Computed values

DD-PBE0 on HSE06 geometries predicts that Co on Zr's site in monoclinic ZrO2 in P21/c (charge -2, spin 3/2, about C1 symmetry, nucleus: Co with 6 O at 2.06 to 2.32 Å, part of the defect and with the most spin) (remark: not checked against measurements) has a ⁵⁹Co NQCC of 63.7 MHz.
DD-PBE0 on HSE06 geometries gives Co on Si's site in Si2N2O in Cmc21 (charge -2, spin 3/2, about C1 symmetry, nucleus: Co with 1 O at 1.87 Å and 3 N at 1.95 to 1.96 Å, part of the defect and with the most spin) (remark: not checked against measurements) a ⁵⁹Co NQCC of 48.0 MHz.
PBEsol on HSE06 geometries predicts that Co on Hf's site in HfSiO4 in I41/amd (charge 0, spin 5/2, about Cs symmetry, nucleus: Co with 6 O at 1.98 to 2.12 Å, part of the defect and with the most spin) (remark: not checked against measurements) has a ⁵⁹Co NQCC of 65.1 MHz.
HSE06 gives a cobalt-for-titanium substitution (CoTi) in anatase O₂Ti (charge +2, spin 3/2, about C1 symmetry, nucleus: Co with 6 O at 1.76 to 1.93 Å, part of the defect and with the most spin) (remark: not checked against measurements; a lower, rearranged state exists) a ⁵⁹Co NQCC of -117 MHz and an EFG asymmetry (V_xx − V_yy)/V_zz of 0.74.